First-principles data

## amorphous phase of Si2N2O, reaction Si-O + H2O → Si-OH + H-O of one molecule with one Si-O bond, at one 1.64 Å bond picked as typical, with the attacked Si bonded to 1 O and 3 N, and the leaving O to 2 Si at an angle of 114° to the bond
PBE0-D3(BJ) on r2SCAN+rVV10 geometries results
remark: not checked against measurements; a learned potential made the glass; other bonds change too
E(pre-reaction complex) − E(empty glass) − E(free molecule): -0.12 eV

## amorphous SiOCN with 11% H (modelled as Si40O40N18C10H14), reaction Si-C + NH3 → Si-NH2 + H-C of one molecule with one Si-C bond, at one 1.88 Å bond picked as typical, with the attacked Si bonded to 2 O, 1 N and 1 C, and the leaving C to 2 H and 2 Si at angles of 106°, 106° and 129° to the bond
r2SCAN+rVV10 results
remark: not checked against measurements; the glass is a bond-switching model
E(pre-reaction complex) − E(empty glass) − E(free molecule): -0.05 eV